Simulation summary

Q: What does HSE06-D3(BJ)//r2SCAN+rVV10 give for the etch step (*O)3SiF + MeOH(g) → (*O)2SiF(OCH3) + *OH (MeOH breaking the Si-O back bond) on α-cristobalite SiO2(101) with 4.9 single silanols per nm² (1.63 nm² cell)?
A: The calculated gap of the thin slab with its surface states (before the step) is 7.75 eV, the highest occupied level of the slab (before the step, relative to vacuum) is -9.15 eV, the lowest unoccupied level of the slab (before the step, relative to vacuum) is -1.40 eV, the calculated gap of the thin slab with its surface states (at the transition state) is 7.64 eV and the calculated gap of the thin slab with its surface states (with the products adsorbed) is 7.52 eV.

Q: What does r2SCAN+rVV10 give for the reaction AsH2C(CH3)3(g) → AsHC(CH3)3* + H* (dissociative adsorption) at the two atoms of one dimer (bare Si and bare Si) on otherwise chlorine-terminated Si(001)-2×1 surface (2.36 nm² cell) (remark: its k-points omit Γ, so the gap may be too wide)?
A: The calculated gap of the thin slab with its surface states (before the step) is 1.16 eV, the calculated gap of the thin slab with its surface states (at the transition state) is 1.32 eV and the calculated gap of the thin slab with its surface states (with the products adsorbed) is 1.83 eV.

Q: What does HSE06-D3(BJ)//r2SCAN+rVV10 give for the etch step (*N)3SiF + HF(g) + NH3(g) → (*N)2SiF2 + *NH + NH3(g) (HF breaking the Si-N back bond, with NH3 as the proton's relay) on a-Si3N4 (NH2 areal density = 4.3 nm⁻², NH areal density = 4.3 nm⁻²) (at the Si that starts bonded to F at 1.60, N at 1.73, N at 1.76 and N at 1.78 Å, whose 1.73 Å bond breaks, 1.16 nm² cell) (remark: one patch of a glass that a learned potential made; one site of one small amorphous model; the surface is metastable, as it has a lower form)?
A: The calculated gap of the thin slab with its surface states (before the step) is 4.56 eV, the highest occupied level of the slab (before the step, relative to vacuum) is -5.57 eV and the lowest unoccupied level of the slab (before the step, relative to vacuum) is -1.00 eV.

Q: What does HSE06-D3(BJ)//r2SCAN+rVV10 give for the etch step F2(g) → F (on a further Si) + F (on the site's own Si and its neighbour Ge), with the surface's Si-Ge parted (the first reaction of F2 near the Si-Si back bond of (*Ge)(*GeF)(*Si)SiF) on (100) surface of Si0.5Ge0.5 in the 2×1 reconstruction with one F at each end of every dimer (at a site with one Si that starts bonded to F at 1.59, Si at 2.35, Ge at 2.39 and Ge at 2.47 Å, 1.22 nm² cell) (remark: its k-points omit Γ, so the gap may be too wide; one random arrangement of the alloy)?
A: The calculated gap of the thin slab with its surface states (before the step) is 1.82 eV, the highest occupied level of the slab (before the step, relative to vacuum) is -7.38 eV, the lowest unoccupied level of the slab (before the step, relative to vacuum) is -5.55 eV and the calculated gap of the thin slab with its surface states (with the products adsorbed) is 1.61 eV.

Q: What does HSE06-D3(BJ)//r2SCAN+rVV10 give for the etch step COF2(g) → COF (on 1 Mg and 1 O) + F (on 2 Mg) (COF2 breaking its C-F bond) on bare MgO(100) (1.41 nm² cell) (remark: the saddle covers only a later part of the step; the saddle may be that of another motion)?
A: The calculated gap of the thin slab with its surface states (at the transition state) is 4.77 eV.

Q: What does HSE06-D3(BJ)//r2SCAN+rVV10 give for the etch step (*C)SiH3 + H(g) → *CH + SiH3(g) (H• breaking the last Si-C back bond, from the C side; once the site has reacted with 2 H2) on H-covered 4H-SiC(0001) with one adatom bound to each topmost Si (0.98 nm² cell) (remark: may include the relief of strain in an etched pit; on the hexagonally stacked one of this polytype's two terraces)?
A: The calculated gap of the thin slab with its surface states (after the step, with any gaseous product gone) is 3.41 eV, the highest occupied level of the slab (after the step, with any gaseous product gone, relative to vacuum) is -6.42 eV and the lowest unoccupied level of the slab (after the step, with any gaseous product gone, relative to vacuum) is -3.01 eV.